Computed values

ωB97M-V//r2SCAN+rVV10 gives the reaction [C11H19O2]* + HfCl4 → Cl* + [C11H19O2]HfCl3 at a full inhibitor layer of 2,2,6,6-tetramethyl-3,5-heptanedione (enol) (bound by Hthd + OH* → C11H19O2* + H2O; 1.4 per nm²) on amorphous SiO2 surface with an OH density of 4.1 nm⁻² (1.45 nm² cell) (remark: not checked against measurements; an unconfirmed saddle; one patch of a glass that a learned potential made; the reference layer relaxed to a lower form; the slab has a lower form) a transition-state energy (relative to the separated reactants) of 1.15 eV and an activation barrier (from the adsorbed state) of 2.28 eV.